GGA-PBEsol run on diffusion of the pair of substitutional Nb and a vacancy on Al sites in bulk CsCl-type IrAl (remark: not checked against measurements) finished: migration barrier = 3.80 eV